DFT results

Be2Cd4Se3Te3 (P3m1) by LDA => mean atomic volume 26 Å^3/atom
trigonal lanthanum lutetium oxide (LaLuO3) (P3m1) by SevenNet-l3i5+D3(BJ) (machine-learned potential) => mean atomic volume 14 Å^3/atom
trigonal BeZn3S4 (P3m1), -2% biaxial strain in the (11-20) plane by r²SCAN => mean atomic volume 18 Å^3/atom
monoclinic CuCr2S2Te2 (Cm) by GGA-PBEsol => mean atomic volume 20 Å^3/atom
orthorhombic LiTiWO5 (Amm2) by CHGNet 0.3.0 (machine-learned potential) => mean atomic volume 12 Å^3/atom
rhombohedral Cd3Mg4S4Se3 (R3m), +2.4% biaxial strain in the (11-20) plane by PET-OMat-S (machine-learned potential) => mean atomic volume 27 Å^3/atom
monoclinic Li2TaNbO6 (C2), +1.5% uniaxial strain along [010] by MACE-MPA-0 (machine-learned potential) => mean atomic volume 13 Å^3/atom
Co6GeSi5 (Pmm2), -1.5% uniaxial strain along [001] by CHGNet 0.3.0 (machine-learned potential) (remark: doubtful: it relaxed to a cell whose proportions differ from the given one's by over 8%) => mean atomic volume 12 Å^3/atom
CuZnAlBi2 (Pmmm) by r²SCAN => mean atomic volume 23 Å^3/atom
AlB3N3P (Cm), +2% biaxial strain in the (001) plane by GGA-PBEsol => mean atomic volume 10 Å^3/atom
TaNb5AsP5 (Cm), +0.75% biaxial strain in the (010) plane by GGA-PBEsol => mean atomic volume 16 Å^3/atom
orthorhombic In3P2Sb (Imm2) by BLYP => mean atomic volume 32 Å^3/atom